| crystal | symmetry | system | functional | remark | result | measured |
|---|---|---|---|---|---|---|
| Cs2O8S2Sr | R-3m, No. 166 | - | r²SCAN | doubtful | hole effective mass (harmonic mean over directions) 7.683 m₀ | - |
| Pt2NiAl3 | I-42d | - | LAK | - | ΔEf -0.69 eV atom⁻¹ | - |
| HgSTe3Zn3 | R3m, No. 160 | - | Stillinger-Weber (force field) | - | bulk modulus B0 63 GPa | - |
| PdPtCu2O4 (palladium platinum copper oxide) | P2/m, No. 10 | uniaxial strain ε = -2% along [001] | r²SCAN | - | V/N 11.1 Å3/atom | - |
| Cu4In3Bi | Cm | - | HSE06 | doubtful: it includes the strain energy of another functional's geometry | energy relative to the Pmm2 ordering -8.459 meV per atom | - |
| W-Mo-Ru compound W3Mo2Ru5 | P4/mmm, No. 123 | - | r²SCAN | - | V/N 14.7 Å3/atom | - |
| Rb2Si3Te5 | C2/m, No. 12 | - | HISS | - | calculated band gap 0.36 eV | - |
| Cu2KO4P | I-42m, No. 121 | - | r²SCAN | - | calculated direct band gap 1.022 eV | - |
| Mn-Fe-In compound Mn2Fe5In | I4/mmm, No. 139 | lattice fixed to that of Mn2Fe5Al | optB88-vdW | - | electronic density of states near the Fermi level (within about 0.2 eV) 1.136 states/eV per atom; spin polarization near the Fermi level 50.96 %; largest atomic spin magnetic moment 2.409 μB | - |
| SrCu2O2 (strontium copper oxide) | I41/amd, No. 141 | uniaxial strain ε = +1.5% along [110] | GGA-PBEsol | - | average electron effective mass 0.32 m₀ | - |
| ScNbO4 (scandium niobate) | P-4m2, No. 115 | - | r²SCAN | - | ΔEf -3.27 eV atom⁻¹ | - |
| Ca6Ga2O (calcium gallium oxide) | Fm-3m, No. 225 | - | GGA-PBEsol | - | ΔEf -0.84 eV atom⁻¹ | - |
| Cu3Ge | Pm-3m | - | MN12-SX | - | calculated band gap 0.00 eV | - |
| Au6InSn2 | C2/m | - | AM05 | - | electronic density of states near the Fermi level (within about 0.2 eV) 0.347 states/eV per atom | - |
| Be3CdHg3S7 (beryllium cadmium mercury sulfide) | R3m, No. 160 | - | HSE06 | doubtful: it includes the strain energy of another functional's geometry | ΔEf -0.54 eV atom⁻¹ | - |
| BaScRhO6 (barium scandium rhodium oxide) | P-31c, No. 163 | (0001) plane strained biaxially by -1% | r²SCAN | doubtful: the average over energy may be far from the value at the Fermi level itself, and can even change the other way | electronic density of states near the Fermi level (within about 0.4 eV) 0.591 states/eV per atom; spin polarization near the Fermi level 30.11 % | - |
| C6H18N8O6Se2 | P-1, No. 2 | - | r2SCAN+D3(BJ) | - | ΔEf -0.53 eV atom⁻¹ | - |
| CdCu2GeSe2Te2 | Fmm2, No. 42 | - | PET-MAD-S 1.6 (machine-learned potential) | without LO-TO splitting | highest-frequency Γ mode without LO–TO splitting 234 1/cm | - |
| Al5As5SeY | P1, No. 1 | - | GGA-PBEsol | - | electronic density of states near the Fermi level (within about 0.4 eV) 0.190 states/eV per atom | - |
| Ca3Cu3Ga6Sn2Si | C2 | - | PET-OMat-S (machine-learned potential) | - | V/N 20.2 Å3/atom | - |
| Mg-Mn-Co-Pt compound MgMnCoPt | P-42m, No. 111 | (100) plane strained biaxially by +2% | MACE-MPA-0 (machine-learned potential) | - | strain energy 2.729 meV per atom; average in-plane stress (tensile positive) 1.733 GPa | - |
| BaCu2O3 | Cmmm | +1% biaxial strain in the (001) plane, other dimensions held | r²SCAN | - | average nearest-neighbor distance 2.043 Å; shortest Ba nearest-neighbour distance 2.796 Å; maximum first-shell Ba–neighbour separation r_max 2.824 Å | - |
| Sc6SnGeO4 | C2/m | - | SevenNet-l3i5 (machine-learned potential) | - | bulk modulus B0 97 GPa | - |
| InN (indium(III) nitride) | - | under +4.5% shear between [11-20] and [1-100] | WC | - | calculated band gap 0.00 eV | unstrained InN (P63mc): band gap = 0.7 eV (approximate) |
| In2SSe2 | Immm, No. 71 | - | SCAN | doubtful: it includes the strain energy of another functional's geometry | ΔEf -0.55 eV atom⁻¹ | - |
| K3Mg2F7 (potassium magnesium fluoride) | I4/mmm, No. 139 | - | GGA-PBEsol | - | optical transition energy (median) 16.98 eV; hole effective mass (harmonic mean over directions) 3.384 m₀ | - |
| HfFe2Al | P4/mmm | P4/mmm order with 67% unlike pairs | TM | doubtful: it includes the strain energy of another functional's geometry | energy relative to the Fm-3m ordering 43.17 meV per atom | - |
| CuSn2O3 | P4mm | +1.5% uniaxial strain along [110], other dimensions held | LDA | - | electronic density of states near the Fermi level (within about 0.4 eV) 0.344 states/eV per atom | - |
| CaO (quicklime) | Pm-3m, No. 221 | - | r²SCAN | - | average electron effective mass 0.62 m₀ | CaO (phase not stated): electron mass = 0.5 m_e (700 K, Hall mobility) |
| C4H5N2O3P | P21/c, No. 14 | at p = 1 GPa | r2SCAN+D3(BJ) | - | unit-cell edge length a 7.511 Å; cell parameter along the b axis 10.98 Å; cell length c 6.939 Å; density 1.858 g/cm^3; average nearest-neighbor distance 1.189 Å; shortest N nearest-neighbour distance 1.121 Å | - |
| GeS4Sn2Zn | Pm, No. 6 | - | HSE06 | - | calculated direct band gap 1.274 eV; hole effective mass (harmonic mean over directions) 0.542 m₀ | - |
| UCdO4 | R-3m | +1.5% biaxial strain in the (0001) plane | r²SCAN | - | unit-cell edge length a 3.909 Å; cell length c 17.29 Å; density 9.023 g/cm^3; average nearest-neighbor distance 2.152 Å; shortest U nearest-neighbour distance 1.968 Å; maximum first-shell U–neighbour separation r_max 2.312 Å | unstrained UCdO4 (α, R-3m): a = 3.864, c = 17.46 Å (powder diffraction) |